compound	space group	system	theory	remark	result
clean Si(001)-2×1 terminated by a monolayer of Sb	-	neutral Sb atom on Si's site, slab model with a 2.36 nm² lateral cell	rev-vdW-DF2//r2SCAN+rVV10	r2SCAN+rVV10 missed its lab check	segregation energy from the ninth to the second atomic layer, negative if favourable -0.24 eV; ΔE$_{seg}$ (L9 → L3, trough site between dimer rows), <0 favourable -0.06 eV; ΔE$_{seg}$ (L9 → L4, trough site between dimer rows), <0 favourable -0.07 eV; segregation energy from the ninth to the fourth atomic layer (under a dimer row), negative if favourable 0.08 eV; segregation energy from the ninth to the sixth atomic layer, negative if favourable -0.01 eV
HfO$_{2}$/Ge(001)	-	Ge atom (bonded to 1 H at 1.52 Å and 3 Ge at 2.43 to 2.48 Å; 0.6 Å into the Ge from the interface) in a stack	HSE06 ΔSCF	atoms' shifts narrowly missed their lab check; one small model of the interface	E$_{B}$ − ⟨E$_{B}$⟩ for Ge 2p (average taken inside the Ge layer) -0.34 eV
cristobalite-like GeSe$_{2}$	No. 122	arsenic at the germanium position	r2SCAN+rVV10 with HSE06 band edges	this method missed its lab check	q$_{max}$ (stable charge states) 1 e; lowest charge state that is stable -1 e
gaseous Fe(C6H6)⁺	-	quartet, cation of: (benzene)iron	ωB97X-D3(BJ)	a structure keeps a stray imaginary mode	Fe Hirshfeld charge 0.46 e; Hirshfeld charge on the benzene ligand 0.54 e; Hirshfeld spin population ρ$_{spin}$(Fe) 2.92; Hirshfeld spin population on the benzene ligand 0.09